formula	space group	case	functional	remark	result	observed
Cr3Si	Pm-3n	Zn substituting for Si, 25% Zn	WC	-	D(E) averaged from about 0.4 eV below to about 0.4 eV above EF 0.668 states/eV per atom	-
MoTiW2O8	Cm	nitrogen substituting for oxygen (site 6 of 8), 12.5% N-doped	r2SCAN+rVV10	-	D(E) averaged from about 0.4 eV below to about 0.4 eV above EF 0.161 states/eV per atom	-
MoWTaN3	R3	neutral tantalum-on-molybdenum antisite defect, 24-site supercell	r²SCAN	-	D(E) averaged from about 0.4 eV below to about 0.4 eV above EF 0.425 states/eV per atom	-
Ir2WNbO8	Cmmm	neutral missing iridium atom, 24-site supercell	optB88-vdW	doubtful	D(E) averaged from about 0.4 eV below to about 0.4 eV above EF 0.367 states/eV per atom	-
NbSiC2	P3m1	Ga substituting for Si (site 2 of 2), 12.5% Ga	DFT-LDA	-	D(E) averaged from about 0.4 eV below to about 0.4 eV above EF 0.237 states/eV per atom	-
nickel monophosphide (010) surface	Pbca	3.4-Å-thick slab	GGA-PBE	-	D(E) averaged from about 0.4 eV below to about 0.4 eV above EF 0.494 states/eV per atom	-
ordered W0.5Mo0.5	Cmmm	neutral missing molybdenum atom, 32-site supercell	GGA-PBE	-	D(E) averaged from about 0.4 eV below to about 0.4 eV above EF 0.556 states/eV per atom	-
VZrP	Pnma	-	revPBE	-	D(E) averaged from about 0.4 eV below to about 0.4 eV above EF 0.497 states/eV per atom	-
hexagonal FeSe	P63/mmc	-	GGA-PBEsol	-	D(E) averaged from about 0.4 eV below to about 0.4 eV above EF 1.152 states/eV per atom; spin polarization near EF -44.73 %; maximum site-projected spin moment 2.189 Bohr magnetons	-
Si4GeC3	P-43m	-	r2SCAN+D3(BJ)	doubtful	D(E) averaged from about 0.4 eV below to about 0.4 eV above EF 0.087 states/eV per atom	-
δ-SnAu	-	palladium substituting for gold, 25% Pd-doped	rSCAN	-	D(E) averaged from about 0.4 eV below to about 0.4 eV above EF 0.339 states/eV per atom	-
ordered SnAs0.75P0.25	Pm-3m	-	GGA-PBE	-	D(E) averaged from about 0.4 eV below to about 0.4 eV above EF 0.365 states/eV per atom	-
SrRuO3	I4/mcm	-	DFT-LDA	-	D(E) averaged from about 0.4 eV below to about 0.4 eV above EF 0.669 states/eV per atom; spin polarization near EF -10.56 %; maximum site-projected spin moment 0.871 Bohr magnetons	SrRuO3 (perovskite, Pnma): ordered moment 1.4 μB (for Ru, neutron diffraction)
ordered W0.5Mo0.5N	P3m1	neutral missing nitrogen atom (site 3 of 4), 32-site supercell	GGA-PBEsol	-	D(E) averaged from about 0.4 eV below to about 0.4 eV above EF 0.371 states/eV per atom	-
Y2Zn17	R-3m	-	optB88-vdW	-	D(E) averaged from about 0.4 eV below to about 0.4 eV above EF 0.241 states/eV per atom	-
PbSiGe2	R3m	neutral lead-on-silicon antisite defect, 28-site supercell	DFT-LDA	-	D(E) averaged from about 0.4 eV below to about 0.4 eV above EF 0.162 states/eV per atom	-
IrCo2Ni	P3m1	Fe substituting for Ni (next to 6 Co and 6 Ni), 25% Fe	GGA-PBEsol	doubtful	D(E) averaged from about 0.4 eV below to about 0.4 eV above EF 1.297 states/eV per atom; spin polarization near EF -22.14 %; total spin magnetic moment of the cell 18.04 Bohr magnetons	-
CuBa2H6	Cmce	oxygen substituting for hydrogen (site 3 of 3), 8.33% O-doped	GGA-PBEsol	-	D(E) averaged from about 0.4 eV below to about 0.4 eV above EF 0.162 states/eV per atom	-
MoNbS4	C2/m	-	DFT-LDA	doubtful	D(E) averaged from about 0.4 eV below to about 0.4 eV above EF 0.450 states/eV per atom	-
WMoIrCo5	Amm2	-	MS2	-	D(E) averaged from about 0.4 eV below to about 0.4 eV above EF 0.582 states/eV per atom; spin polarization near EF 19.45 %; maximum site-projected spin moment 1.167 Bohr magnetons	-
TiTa3C4	Pm-3m	tungsten substituting for titanium, 25% W-doped	GGA-PBEsol	doubtful	D(E) averaged from about 0.4 eV below to about 0.4 eV above EF 0.339 states/eV per atom	-
Zn2AgCd	Fm-3m	-	DFT-LDA	-	D(E) averaged from about 0.4 eV below to about 0.4 eV above EF 0.200 states/eV per atom	-
HfZr4N5	R-3m	-	GGA-PBE	-	D(E) averaged from about 0.4 eV below to about 0.4 eV above EF 0.333 states/eV per atom	-
CuAuHf2Si4	P-4m2	-	GGA-PBEsol	doubtful	D(E) averaged from about 0.4 eV below to about 0.4 eV above EF 0.355 states/eV per atom	-
caesium superoxide	I4/mmm	neutral interstitial carbon atom, 24-atom supercell at -2% (001) epitaxial strain	r²SCAN	-	D(E) averaged from about 0.4 eV below to about 0.4 eV above EF 0.815 states/eV per atom	-
CoNiCu2Al6	P3m1	-	GGA-PBEsol	-	D(E) averaged from about 0.4 eV below to about 0.4 eV above EF 0.238 states/eV per atom	-
copper(II) sulphide	P4_2/mmc	silver substituting for copper, site fraction 1/16	r2SCAN+rVV10	-	D(E) averaged from about 0.4 eV below to about 0.4 eV above EF 0.383 states/eV per atom	-
VTaN2	Cm	-	r²SCAN	doubtful	D(E) averaged from about 0.4 eV below to about 0.4 eV above EF 0.220 states/eV per atom	-
WHfN2	P-6m2	niobium substituting for tungsten, 11.1% Nb-doped	rev-vdW-DF2	-	D(E) averaged from about 0.4 eV below to about 0.4 eV above EF 0.149 states/eV per atom	-
Al5Ag	P2/m	titanium substituting for aluminum (next to 1 Ag and 11 Al), site fraction 1/30	BLYP	-	D(E) averaged from about 0.4 eV below to about 0.4 eV above EF 0.391 states/eV per atom	-
body-centered cubic gold	-	-	MS2	-	D(E) averaged from about 0.4 eV below to about 0.4 eV above EF 0.283 states/eV per atom	-
GaCr3	Pm-3n	mercury substituting for gallium, 12.5% Hg-doped	GGA-PBE	-	D(E) averaged from about 0.4 eV below to about 0.4 eV above EF 0.715 states/eV per atom	-